DFT results

formula & space group & case & functional & formation energy [eV] \\
\hline
tetragonal CdZnTe$_{2}$ & P$\bar{4}$m2, #115 & neutral interstitial O atom (O$_{\mathrm{i}}$), vs. pure elements, 32 atoms/cell & DFT (PBE) & -0.42 \\
rhombohedral AlGa$_{3}$AsP$_{3}$ & R3m, #160 & neutral Ga-on-P antisite defect (Ga$_{\mathrm{P}}$), vs. pure elements, 32 atoms/cell & DFT (PBEsol) & 2.69 \\
trigonal GeBiSb$_{3}$Te$_{7}$ & P3m1, #156 & neutral Sb vacancy defect (v$_{\mathrm{Sb}}$) (site 2 of 3), vs. pure elements, 36 atoms/cell & r²SCAN+rVV10 & 1.49 \\
rhombohedral Ti$_{2}$Ni$_{2}$AlSb & R3m, #160 & neutral Ni vacancy defect (v$_{\mathrm{Ni}}$) (next to 3 Al, 1 Sb and 4 Ti), vs. pure elements, 24 atoms/cell & DFT (PBEsol) & 2.76 \\